Computed values

* Hf3IrO12Sr4 in P-1: r2SCAN meta-GGA log moment slope with log volume 0.10, hydrostatic bulk modulus 172 GPa
* Au2Ba3Rh2 in C2/m: r2SCAN meta-GGA log moment slope with log volume 1.80, hydrostatic bulk modulus 39.6 GPa
* Fe2GeV in Fm-3m: r2SCAN meta-GGA log moment slope with log volume 2.36, hydrostatic bulk modulus 181 GPa
* MnTaZr in Imma: r2SCAN meta-GGA log moment slope with log volume 1.92, hydrostatic bulk modulus 120 GPa